DFT results

Formula  Case  Theory  Remark  Result
the gas-phase reaction Ga(OEt)3 + NH3 → Ga(NH2)(OEt)2 + EtOH  -  transition-state theory on PBE0-D3(BJ)  not checked against measurements; the saddle lies below the separated products; the reactants first form a complex; the barrier from the reactants' complex may be much higher  log10 of the pseudo-first-order rate constant in s⁻¹ at 100 Pa of co-reactant and 200 °C 5.6; log10 of the pseudo-first-order rate constant in s⁻¹ at 100 Pa of co-reactant and 300 °C 5.1; log10 of the pseudo-first-order rate constant in s⁻¹ at 100 Pa of co-reactant and 400 °C 4.7
polar orthorhombic HfO₂ (space group 29) with cation-site Y at 6.25% and compensating O vacancies on 1.56% of the O sublattice  mechanically free, single Hf₃₀Y₂O₆₃ SQS, monodomain, long axis as 1, polarization as 3, sign of P taken from the fluorite reference  DFT-LDA  not checked against measurements  elastic modulus C11 407 GPa; elastic modulus C22 400 GPa; elastic modulus C33 391 GPa; elastic modulus C23 137 GPa; elastic modulus C13 134 GPa; elastic modulus C12 167 GPa
adlayer of hfac on Ru(0001)  1.59 nm² cell, hfac: hexafluoroacetylacetonate  rev-vdW-DF2  -  work function at a coverage of 2.5 per nm² 5.61 eV; average Bader charge per adsorbate at a coverage of 2.5 nm⁻² -1.12 e; work function at a coverage of 3.1 per nm² 5.69 eV; average Bader charge per adsorbate at a coverage of 3.1 nm⁻² -0.88 e
electron ionization of gaseous W(CO)₂(PH₃) with neutral loss of W(CO)₂ to leave PH₃⁺ and 2 free electrons  -  r2SCAN-D4//ωB97X-D3(BJ)  not checked against measurements  minimum energy thermochemically required for the reaction at 0 K 11.70 eV